DFT results

- free pair of neutral lithium and cesium atoms, lowest electronic state found, relative to the separate atoms: scalar-relativistic PBE0 (remark: not checked against measurements) pair interaction energy at an interatomic distance of 1.4 Å 13.39 eV, pair interaction energy at an interatomic distance of 1.5 Å 9.747 eV, pair interaction energy at an interatomic distance of 1.6 Å 7.146 eV, pair interaction energy at an interatomic distance of 1.8 Å 3.980 eV, pair interaction energy at an interatomic distance of 2 Å 2.339 eV, pair interaction energy at an interatomic distance of 2.2 Å 1.396 eV